First-principles data

crystal, case, method, remark, ¹⁷O quadrupole coupling constant (C_Q) [MHz], η (EFG)
low-density a-InGaZnO4 (ρ = 5.53 g/cm³), "O atom (bonded to 1 Ga and 2 Zn; 3.14 Å from the defect) at interstitial H (charge +1; as a hydroxyl; nearest metals Zn at 2.5 Å, In at 2.6 Å, Zn at 2.6 Å, Ga at 2.7 Å and Zn at 2.9 Å)", r²SCAN, such values missed their lab check; a learned potential made the glass; the structure isn't a minimum in HSE06; includes a lasting rearrangement of the glass, -3.81, 0.77